Calculations on the (10$\bar{1}$1) surface of hexagonal tantalum diboride (d$_{slab}$ = 16.6 Å) with rev-vdW-DF2 yield a work function φ of 4.70 eV. As measured, TaB2 (P6/mmm) has a work function of 4.09 eV (298 K). With DFT (PBEsol), we obtain for the (1 1 0) surface of tetragonal Ta$_{4}$Rh$_{5}$In (space group P4/mmm, tetragonal) (d$_{slab}$ = 4.1 Å) a work function φ of 4.35 eV. With vdW-DF2, we obtain for the (0 0 1) surface of tetragonal GaSb (gallium antimonide) (space group P4$_{2}$/mnm, tetragonal) (d$_{slab}$ = 6.5 Å) a work function φ of 5.01 eV. Experimentally, GaSb (zincblende, F-43m) has a work function of 4.76 eV. Calculations on a (010) film of Fe2P2O7 (about 12 Å thick, with Cr for the outermost Fe) with DFT (PBEsol) yield a work function φ of 4.21 eV. Calculations on the (1 1 0) surface of monoclinic Au$_{8}$Ga$_{2}$Sb (space group C2/m, monoclinic) (d$_{slab}$ = 7.5 Å) with hybrid DFT (HSE06) (remark: doubtful: the cells may differ in a second way, such as a distortion that only some of them made, so their differences needn't come from the stated change) yield a work function φ of 4.68 eV. Calculations on the (0 0 1) surface of monoclinic Pt$_{2}$AuAg$_{8}$ (space group C2/m, monoclinic) (d$_{slab}$ = 6.1 Å) with DFT (PBEsol) yield a work function φ of 4.67 eV. Calculations on the (101) surface of WPd5Cu4 (space group P4/mmm) (11.0 Å film) with SOGGA yield a work function φ of 4.68 eV. Calculations on the (0 0 1) surface of tetragonal VMo$_{2}$ (space group I4/mmm, tetragonal) (d$_{slab}$ = 18.4 Å) with HISS yield a work function φ of 3.93 eV. Calculations on the (100) surface of MnNiCu2 (space group I-4m2) (7.2 Å film) with DFT (PBEsol) yield a work function φ of 4.49 eV. With DFT (r2SCAN), we obtain for the (0 0 1) surface of tetragonal Zr$_{2}$VMnGe$_{2}$ (space group P$\bar{4}$m2, tetragonal) (d$_{slab}$ = 7.1 Å) (remark: doubtful) a work function φ of 3.18 eV. With DFT (r2SCAN), we obtain for the (100) surface of Ni3Fe (space group P4/nmm) (3.7 Å film) a work function φ of 4.13 eV. With DFT (PBEsol), we obtain for a (11$\bar{2}$0)-oriented film of Ce$_{2}$In (roughly 8 angstroms thick) a work function φ of 3.31 eV. Calculations on a (100) film of CrB (about 9 Å thick, with Mo for the outermost Cr) with hybrid DFT (HSE06) yield a work function φ of 4.59 eV. With WC, we obtain for a (001)-oriented film of TiPdP (slab thickness of about 11 Å, indexed in the ordered cell, Ti atoms nearest the surface replaced with V) a work function φ of 4.18 eV. Calculations on a (10-10) film of BaRh2In (about 12 Å thick (on the ordered crystal's own axes), with Ir for the outermost Rh) with hybrid DFT (HSE06) yield a work function φ of 3.10 eV. With DFT (PBEsol), we obtain for the (0 1 0) surface of orthorhombic CrAs$_{2}$ (chromium diarsenide) (space group Cmc2$_{1}$, orthorhombic) (d$_{slab}$ = 11.3 Å) a work function φ of 4.86 eV.